Calculated properties

## Bi₂C₆Hf₆In₃Ta (P3̄m1), face: (0 1 7)
r2SCAN+rVV10 results
proportion of the equilibrium crystal habit covered by {017} faces: 28 %